| Compound | Space group | System | Method | Remark | Result |
|---|---|---|---|---|---|
| C16H15FO4 | P-1 | - | r2SCAN+rVV10 shifted to the HSE06 gap | - | static refractive index n(0) 1.77; electronic dielectric constant 3.12; n(589 nm) 1.84; birefringence in the long-wavelength limit 0.398; Δn at 589 nm 0.524; Abbe no. 11 |
| Au6Ge2Bi | C2/m | - | r2SCAN meta-GGA | - | formation enthalpy 0.07 eV atom⁻¹ |
| Ta2Rh3Ir3 | Pmmm | - | r2SCAN meta-GGA | - | CIE 1976 lightness 82; a* (CIELAB colour) -3; yellowness (b*) 0.00; chroma in the CIE L*a*b* colour space 3 |
| CuC6H8O4·2H2O | P-1 | - | HSE06 hybrid DFT | - | computed min. direct gap 4.63 eV |
| ScMg3In | R3m | - | r2SCAN meta-GGA | - | avg. Bader charge (Sc) 0.92 e; avg. Bader charge (Mg) 0.53 e; avg. Bader charge (In) -2.50 e |
| SrIrIn5 | P4/mmm | - | r2SCAN meta-GGA | - | closest Ir–In contact distance 2.78 angstrom; distance between nearest indium atoms 2.94 angstrom; closest Sr–In contact distance 3.34 angstrom |
| ZrVGe | P4/nmm | - | r2SCAN meta-GGA | With all its spins parallel, the crystal lies 12 meV per spin above this order in r2SCAN, which is far less than in the model. So its spins don't follow the model, and none of these values can be relied on | mean atomic spin moment of vanadium including its induced spin density 0.77 Bohr magnetons |
| MnPtPaO6 | C2/c | - | r2SCAN meta-GGA | - | E_above_hull 189 meV per atom; cohesive energy of the solid 5.73 eV atom⁻¹; density ρ 8.90 g cm⁻³; formation energy E_f calculated with spin–orbit coupling (SOC) -2.161 eV atom⁻¹ |
| Sc2AuIn | Fm-3m | - | r2SCAN meta-GGA | - | unscreened free-carrier plasma energy ħω_p 4.03 eV; first (lowest) plasmon energy 12.36 eV; αs (opaque sample) 51 %; VLT (10 nm film) 33 %; average interband ε₂ between 800 and 2500 nm 15 |
| 6-MnP4 | P-1 | - | r2SCAN meta-GGA | - | incompressibility 144 GPa |
| MnAlGe | Cm | - | r2SCAN meta-GGA | - | PDOS(EF) of manganese 3d orbitals per eV per atom of Mn 0.46; PDOS(EF) of aluminum 3p orbitals per eV per atom of Al 0.13; PDOS(EF) of germanium 4s orbitals per eV per atom of Ge 0.041; PDOS(EF) of germanium 4p orbitals per eV per atom of Ge 0.15 |
| BiPdSbO6 | P312 | Sb-121 Moessbauer spectrometry | r2SCAN meta-GGA | - | antimony isomer shift referenced to InSb 7.20 mm/s; electric quadrupole interaction parameter eQV_zz for antimony -2.36 mm/s; EFG Vzz (Sb) 5.38 ×10²¹ V/m²; antimony electric field gradient (EFG) asymmetry parameter 0.00 |
| CdFePa2O8 | I-4 | - | r2SCAN meta-GGA | - | electron effective mass in the ab plane 9.6 m0; electron effective mass along c 16 m0 |
| ScCoAl3 | Pnma | - | r2SCAN meta-GGA | - | CIE 1976 lightness 74; a* (CIELAB colour) -3; yellowness (b*) -4; chroma in the CIE L*a*b* colour space 5 |
| LaMgSi3 | Cmcm | - | r2SCAN meta-GGA | - | EFG Vzz (La) 4.09 ×10²¹ V/m²; lanthanum electric field gradient (EFG) asymmetry parameter 0.75; La quadrupolar coupling constant CQ (absolute value) 20.3 MHz; La NQR frequency ν_NQR (highest line) 4.10 MHz; EFG Vzz (Mg) -0.94 ×10²¹ V/m²; magnesium electric field gradient (EFG) asymmetry parameter 0.34 |
| Ba3Sc2Bi4 | C2/m | - | r2SCAN shifted to the HSE06 gap + spin-orbit coupling | - | refractive index n for 589 nm light polarised at 27° to the c axis 3.08; principal refractive index at 589 nm (59° from a) 3.23; index of refraction along b at a wavelength of 589 nm 3.63 |